First-principles data

DFT (r2SCAN) gives the 197Au Mössbauer parameters of titanium gold oxide Ti3AuO (Pm-3m, cubic) an electric quadrupole splitting at the gold nucleus of 0.00 mm/s.
DFT (r2SCAN) predicts that the 197Au Mössbauer parameters of YAu2Cd intermetallic (Fm-3m, cubic) has an electric quadrupole splitting at the gold nucleus of 0.00 mm/s.